We ran r2SCAN+rVV10 on a surface O atom (bonded to 5 Mg, and to Si of the adsorbate; 0.1 Å above the adsorbate-free surface's top heavy atom) beside intact adsorbed SiH3(NMe2) on MgO(100) (clean surface) (surface coverage 0.71 nm⁻²) and found that its shortest bond length O-Mg is 2.19 Å, its longest bond length O-Mg is 2.26 Å and its bond length O-Si (to the adsorbate) is 1.72 Å.